DFT results

| formula | case | method | remark | ¹⁷O quadrupole coupling constant (C_Q) [MHz] |
|---|---|---|---|---|
| low-density a-InGaZnO4 (ρ = 4.75 g/cm³) | O atom (bonded to 3 In and 1 Zn; 3.39 Å from the defect) at interstitial H (charge +1; as a hydroxyl; nearest metals In at 2.8 Å, In at 2.8 Å, Ga at 2.8 Å, In at 2.9 Å and Ga at 2.9 Å) | HSE06 on r2SCAN geometries | such values missed their lab check; a learned potential made the glass; the sign means little, as η is near 1 | -1.70 |